At the r2SCAN molecular dynamics level, the recoil ejection of HfF from the surface of fluorinated m-HfO₂(001) (7.6 bridging F nm⁻²), further modified with 5.7 nm⁻² of O each replaced by 2 F (outward-normal kick to the whole HfF group, 2 Hf-O and 5 Hf-F bonds to the surface, Hf 1.61 Å below the highest atom, 1.06 nm² cell, 0 K) (remark: not checked against measurements; may be off, as the trajectory didn't conserve energy well; the threshold for a recoil of one of its atoms alone could be quite different) shows a recoil threshold E_th, Hf removed as HfF₄ of 7.43 eV.